[r2SCAN] Fe2Ni10AsP (I4/mmm): ΔEf = -0.21 eV per atom
[PBEsol] tetragonal Sc4Ni5Zn (P4/mmm), neutral interstitial carbon atom, 40-atom supercell (remark: doubtful: the cells may differ in a second way, such as a distortion that only some of them made, so their differences needn't come from the stated change): average DOS within approximately ±0.4 eV of the Fermi level = 0.584 states/eV per atom
[LDA] orthorhombic SiTe (Cmc21), 2D sheet, 1-layer-thick film: cleaving energy = 0.28 J m⁻²
[PBEsol] triclinic FeN4 (P-1), (110) facet, slab thickness = 3.6 Å: calculated electronic band gap = 0.00 eV
[HSE06] CaIrP, (100) slab, around 8 Å in thickness, indices relative to the ordered structure's axes, outermost Ca exchanged for Ba: net spin moment = 0.05 μB per atom
[SCAN+rVV10] trigonal AlB2P3 (P3m1), neutral vacancy on the aluminum sublattice (site 1 of 2), supercell size: 36 atoms, reference: pure elements (remark: doubtful: it includes the strain energy of another functional's geometry): E_f = 1.58 eV
[TASK] tetragonal Sc2TiNbGe2 (P-4m2), (001) facet, slab thickness = 14.6 Å: work function = 2.08 eV
[PBEsol] RhPt6Au (P4/mmm), neutral Pt-on-Au antisite, 32-atom cell: average DOS within approximately ±0.4 eV of the Fermi level = 1.495 states/eV per atom
[HSE06] SrPtH4 (Immm): calculated direct gap Eg,dir = 2.954 eV
[LDA] tetragonal TaRu3Al2 (P4/mmm), hafnium atom occupying a tantalum lattice site, site fraction 1/4 (remark: doubtful: it includes the strain energy of another functional's geometry): energy of substitution = -0.31 eV
[r2SCAN] tetragonal BaAl2Sn2 (I4/mmm), (100) facet, slab thickness = 4.7 Å (remark: doubtful: it includes the strain energy of another functional's geometry): E_surf = 0.61 J m⁻²
[PBEsol] tetragonal FePt2 (I41/amd), (101) facet, slab thickness = 7.6 Å: average DOS within approximately ±0.2 eV of the Fermi level = 1.032 states/eV per atom, spin polarization near the Fermi level = -27.34 %, maximum site-projected spin moment = 3.176 Bohr magnetons
[r2SCAN+rVV10] Hf2ZrSnSe8 (C2/m): mean atomic volume = 26.2 Å³/atom
[TPSS] β-Sr2SiO4, ruthenium atom occupying a strontium lattice site (17-fold site), site fraction 1/8 (remark: doubtful: it includes the strain energy of another functional's geometry): energy of substitution = 8.82 eV
[HSE06] orthorhombic Ti2VPtN (Cmmm): calculated electronic band gap = 0.00 eV
[WC] rhombohedral NiSnO3 (R-3), (0001) facet, slab thickness = 9.2 Å: E_surf = 1.60 J m⁻²